First-principles data

| compound | space group | functional | result |
|---|---|---|---|
| Mg2SnI6 | No. 12 | r2SCAN+rVV10 | Sn 5s PDOS per atom integrated over occupied states 2.0; band center ε_5s − E_VBM of occupied Sn states -5.44 eV; Sn 5p PDOS per atom integrated over occupied states 1.7; I 5p PDOS per atom integrated over occupied states 5.5; band center ε_5p − E_VBM of occupied I states -2.38 eV |
| SrAu4In5 | No. 12 | r2SCAN | main component Vzz of the EFG tensor at Sr -1.60 ×10²¹ V/m²; strontium electric field gradient (EFG) asymmetry parameter 0.34; Sr quadrupolar coupling magnitude 11.8 MHz; frequency of the uppermost Sr NQR line 1.95 MHz |
| ZnAl2S4 | No. 6 | r2SCAN | mean net atomic charge of Zn from Bader analysis 0.96 e; mean net atomic charge of Al from Bader analysis 2.34 e; mean net atomic charge of S from Bader analysis -1.41 e |
| Ti3Al5 | No. 123 | r2SCAN | colour parameter L* 78; a* value 0.00; CIELAB b* 2; CIELAB chroma C* 2 |
| Sc2MgNbC | P4/mmm | r2SCAN | mean net atomic charge of Sc from Bader analysis 1.39 e; mean net atomic charge of Mg from Bader analysis 0.59 e; mean net atomic charge of Nb from Bader analysis -1.03 e; mean net atomic charge of C from Bader analysis -2.33 e |
| CoIrSn4 | P4/mmm | r2SCAN | heat of formation -0.1 eV atom⁻¹ |
| LaHfN2 | No. 166 | r2SCAN | 11 component of the elastic stiffness tensor in Voigt notation 344 GPa; 12 component of the elastic stiffness tensor in Voigt notation 86.9 GPa; 13 component of the elastic stiffness tensor in Voigt notation 132 GPa; 33 component of the elastic stiffness tensor in Voigt notation 369 GPa; 44 component of the elastic stiffness tensor in Voigt notation 133 GPa; 14 component of the elastic stiffness tensor in Voigt notation 10.2 GPa |
| Au7InAl2 | No. 139 | r2SCAN | Au 5d PDOS per atom integrated over occupied states 9.7; barycentre of the filled part of the Au 5d band referenced to the Fermi energy -4.95 eV; In 5s PDOS per atom integrated over occupied states 1.4; barycentre of the filled part of the In 5s band referenced to the Fermi energy -5.91 eV; In 5p PDOS per atom integrated over occupied states 2.3; barycentre of the filled part of the In 5p band referenced to the Fermi energy -4.16 eV |